First-principles data

According to DFT (r2SCAN), the Na_i defect in HfZr5C4 (space group C2/m) has a Na–host binding energy for a single guest atom of -4.91 eV, an intercalation voltage for one added Na atom of -4.91 V, a V(host + one Na atom) − V(host) of 13.9 Å3 and a ΔM_tot of the cell on adding one Na atom of 0.00 μB.

At the DFT (r2SCAN) level, interstitial Na in Al3O3N (space group R-3m) (remark: may include the filling of a band, with the framework broken) shows a Na–host binding energy for a single guest atom of -6.95 eV.

According to r²SCAN+U, the Na_i defect in Lu2Ru2O7 (space group Fd-3m) has a Na–host binding energy for a single guest atom of -0.93 eV, an intercalation voltage for one added Na atom of -0.93 V, a V(host + one Na atom) − V(host) of 11.5 Å3 and a ΔM_tot of the cell on adding one Na atom of 1 μB.

At the DFT (r2SCAN) level, the Na_i defect in CaSiF6 (space group Fm-3m) (remark: may include the filling of a band) shows a Na–host binding energy for a single guest atom of -1.64 eV and an intercalation voltage for one added Na atom of -1.64 V.

At the DFT (r2SCAN) level, the Na_i defect in Gd3Al5O12 (space group Ia-3d) (remark: with the framework broken) shows a Na–host binding energy for a single guest atom of -4.47 eV.

At the DFT (r2SCAN) level, the Na_i defect in SnGe7 (space group P-43m) shows a Na–host binding energy for a single guest atom of -0.81 eV, an intercalation voltage for one added Na atom of -0.81 V, a V(host + one Na atom) − V(host) of 23.0 Å3 and a ΔM_tot of the cell on adding one Na atom of 0.00 μB.

At the DFT (r2SCAN) level, the Na_i defect in NiPdSi2 (space group P2_1/m) (remark: with the framework broken) shows a Na–host binding energy for a single guest atom of -2.05 eV.

At the DFT (r2SCAN) level, the Na_i defect in GdInO3 (space group P6_3cm) (remark: may include the filling of a band) shows a Na–host binding energy for a single guest atom of -1.39 eV and an intercalation voltage for one added Na atom of -1.39 V.

At the DFT (r2SCAN) level, the Na_i defect in In2Al4O9 (space group P-3c1) (remark: with one Al atom pushed out of its site, may include the filling of a band, with the framework broken) shows a Na–host binding energy for a single guest atom of -2.87 eV.

At the DFT (r2SCAN) level, the Na_i defect in Ca2V2O7 (space group P-1) shows a Na–host binding energy for a single guest atom of 0.39 eV, an intercalation voltage for one added Na atom of 0.39 V, a V(host + one Na atom) − V(host) of 16.0 Å3 and a ΔM_tot of the cell on adding one Na atom of 1 μB.

At the DFT (r2SCAN) level, interstitial Na in monoclinic Ga2S3 (space group Cc) (remark: may include the filling of a band) shows a Na–host binding energy for a single guest atom of -0.09 eV and an intercalation voltage for one added Na atom of -0.09 V.

According to DFT (r2SCAN), the Na_i defect in RuSi2 (space group Cmce) (remark: may include the filling of a band) has a Na–host binding energy for a single guest atom of -4.34 eV and an intercalation voltage for one added Na atom of -4.34 V.